Calculated properties

orthorhombic CdAsP [Pna2₁] was studied in HSE06, where its computed VBM–CBM gap equals 1.97 eV.
monoclinic LaMoO₄ [P2₁/c] was studied in HSE06, where its magnetic moment per atom equals 0.00 μB per atom.
Within r2SCAN, monoclinic In₂SeS₂ [Cc] is found to have a computed VBM–CBM gap of 1.70 eV.
Within RPBE, α-CoSn₃(100) is found to have a DFT-RPBE adsorption energy E_ads of H of 0.37 eV.
cubic PbZrO3 [Pm-3m] was studied in r2SCAN, where its density equals 7.99 g cm⁻³, its energy relative to competing phases equals 92 meV atom⁻¹ and its cohesive energy (E_coh) equals 6.06 eV per atom. As measured, PbZrO3 (Pm-3m) has a density of 7.9826 g/cm³ (cubic perovskite, 520 K, X-ray density from lattice constant).
tetragonal Cu₃SnS₄ was studied in HSE06, where its volume per atom equals 19.5 Å³/atom.
orthorhombic TiTa₆W₅(123) [Immm] was studied in r2SCAN, where its surface energy σ equals 2.91 J m⁻².
triclinic Ca₇Ni₁₂MoO₃₂ [P1] was studied in r2SCAN+U, where its modulus of rigidity equals 56 GPa and its elastic modulus equals 148 GPa.
The (211) surface of A15 Nb3Pt [Pm-3n] was studied in r2SCAN, where its adsorption energy of the undissociated CH₄ molecule with the r²SCAN meta-GGA equals -0.34 eV.
orthorhombic Sc₃Cu₄Ga₄ [Immm] was studied in r2SCAN, where its volume per atom equals 16.0 Å³/atom.
hexagonal Sc₅Pd₃ [P6₃/mcm] was studied in PBEsol, where its computed VBM–CBM gap equals 0.00 eV.
Within r2SCAN, tetragonal Ti₂Ga₃(100) [P4/m] is found to have a surface energy σ of 1.68 J m⁻².